Calculated properties

cluster of 3 manganese atoms on hydroxylated monoclinic HfO2(-111) with terminal and bridging OH densities of 2.3 and 2.3 per nm², unreacted with the surface
functional: r²SCAN+rVV10
remark: this method missed its lab check
energy change on going from the flat-lying to the heaped or upright form: 0.75 eV

a 2-atom Au cluster on TiN(111), with a full layer of F in the places of the next N, unreacted with the surface
functional: RPBE
remark: the same calculation in r2SCAN+rVV10 missed its lab check; an idealized termination
energy change on going from the flat-lying to the heaped or upright form: -0.01 eV

a 6-atom In cluster on Si(111), with one CH3 on each top Si atom, unreacted with the surface
functional: r²SCAN+rVV10
remark: this method missed its lab check; may include a change of the surface itself
energy change on going from the flat-lying to the heaped or upright form: -0.34 eV

2-atom zinc cluster on the (0001) surface of cobalt, unreacted with the surface
functional: r²SCAN+rVV10
remark: this method missed its lab check
energy change on going from the flat-lying to the heaped or upright form: 1.10 eV

4-atom titanium cluster on the (111) surface of rhodium, unreacted with the surface
functional: r²SCAN+rVV10
remark: this method missed its lab check; the slab's magnetism may be an artefact
energy change on going from the flat-lying to the heaped or upright form: 3.44 eV

Ti_2 cluster on α-cristobalite SiO2(101) (2.4 OSiMe3/nm², 2.4 OH/nm²), unreacted with the surface
functional: rev-vdW-DF2
remark: the same calculation in r2SCAN+rVV10 missed its lab check; may include a change of the surface itself; an atom lies within the surface; rests on an intact structure that is metastable against reacting with the surface; the flat form may be barely stable, or a saddle
energy change on going from the flat-lying to the heaped or upright form: 0.77 eV

GaAs(110)-supported Bi_3 cluster (bare support), unreacted with the surface
functional: rev-vdW-DF2
remark: the same calculation in r2SCAN+rVV10 missed its lab check
energy change on going from the flat-lying to the heaped or upright form: 0.65 eV